Calculated properties

1. BaSrGe (Pnma): DFT-r2SCAN effective mass of electrons along the crystallographic b axis 0.087 m_0, electron effective mass along [100] 0.40 m_0, electron effective mass along c 0.49 m_0
2. ilmenite-type MnGeO3: r2SCAN+U effective mass of electrons in the (001) plane 0.32 m_0, electron effective mass along c 0.35 m_0
3. Rb2MgThSe4 (P2/m): r2SCAN+rVV10 effective mass of electrons along the crystallographic b axis 0.52 m_0, effective mass of electrons in the [101] direction 0.61 m_0, effective mass of electrons at an angle of 9° to [10−1] 5.3 m_0
4. C6H8Br2HgN2 (P-1): r2SCAN+rVV10 electron effective mass at 7° from the a axis 2.3 m_0, conduction-band effective mass 6° off the ac-plane normal 6.1 m_0, electron effective mass along a direction 10° from [001] 17 m_0
5. AgAlBrCl3 (P1): r2SCAN+rVV10 effective mass of electrons at an angle of 9° to [1−10] 0.42 m_0, effective mass of electrons at an angle of 13° to [111] 0.43 m_0, effective mass of electrons at an angle of 9° to [11−1] 0.46 m_0
6. WMo3Te2Se6 (P3m1): r2SCAN+rVV10 effective mass of electrons in the (001) plane 0.52 m_0
7. Cs2AgNdI6 (P-3m1): r2SCAN+rVV10 effective mass of electrons in the (001) plane 0.56 m_0, electron effective mass along c 8.9 m_0
8. NaRuO2F2 (P21/c): DFT-r2SCAN electron effective mass along c 0.37 m_0, effective mass of electrons along the crystallographic b axis 11 m_0
9. Ba2Y(BO3)2Cl (P21/m): DFT-r2SCAN electron effective mass along c 0.77 m_0, electron effective mass perpendicular to the bc plane 1.2 m_0, effective mass of electrons along the crystallographic b axis 1.4 m_0
10. Ac2SF4 (R-3m): DFT-r2SCAN effective mass of electrons in the (001) plane 0.70 m_0, electron effective mass along c 0.80 m_0
11. Li2TlInTe4 (I-4): r2SCAN+rVV10 effective mass of electrons in the (001) plane 0.39 m_0, electron effective mass along c 0.79 m_0
12. LaTiSbO6 (P312): DFT-r2SCAN effective mass of electrons in the (001) plane 0.90 m_0, electron effective mass along c 3.4 m_0